{"formula": "NbV2W3", "sg": "C2/m", "xc": "DFT (r2SCAN)", "mean Nb Bader volume [Å³]": 15.6, "mean V Bader volume [Å³]": 11.9, "mean W Bader volume [Å³]": 17.5}
{"formula": "Ta7Mo", "sg": "C2/m", "xc": "DFT (r2SCAN)", "shortest Ta–Mo distance [Å]": 2.75, "shortest Ta–Ta distance [Å]": 2.79}
{"formula": "V2CoPt", "sg": "P4/mmm", "xc": "DFT (r2SCAN)", "ΔHf [eV/atom]": -0.34}
{"formula": "Sc₂TiO₅", "sg": "Cmc2₁", "xc": "DFT (r2SCAN)", "average electron effective mass [m_e]": 3.30}